First-principles data

At the HSE06+D3 level, nitronium nitrate (N2O5) (P6_3/mmc, No. 194) shows a calculated Eg^dir of 3.065 eV. According to BEEF-vdW, CaSn2Te3 (P-3m1) has a calculated Eg^dir of 0.766 eV.